First-principles data

Ba4AgZn (P4/mmm, tetragonal) by r2SCAN+rVV10 -> spectral width of the hyperbolic regime 0.00 eV, interband ε2 averaged over 800–2500 nm 24
Mg4Pt2Cu (R-3m, rhombohedral) by DFT (r2SCAN) -> spectral width of the hyperbolic regime 0.00 eV, interband ε2 averaged over 800–2500 nm 42